Task: estimate the HSE06 hybrid DFT result for MoVAl6 (P4/mmm).
Answer: B0 143 GPa

Q: What does DFT (PBEsol) give for Ir4Bi4SeS3 (R3)?
A: The B0 is 143 GPa.

Q: What does DFT (PBEsol) give for SrAu4In (F-43m)?
A: The B0 is 99 GPa.

Q: What does HSE06 hybrid DFT give for AlBNSb (Pmm2)?
A: The B0 is 110 GPa.